PET-MAD-S 1.6 (machine-learned potential) run on TaNbWMo (space group Cmmm, orthorhombic) finished: atomic volume = 16.9 Å³ per atom
hybrid DFT (HSE06) run on SrMnP (space group P4/nmm, tetragonal), 3 GPa (remark: doubtful: the cell isn't fully relaxed) finished: atomic volume = 21.5 Å³ per atom
DFT (r2SCAN) run on Ti4Ru2NiAl9 (space group P4mm) finished: bulk modulus B0 = 141 GPa
hybrid DFT (HSE06) run on Ti4CdSiC2 (space group P-6m2) finished: mean density of states in a window of roughly ±0.2 eV centred on EF = 0.303 states/eV per atom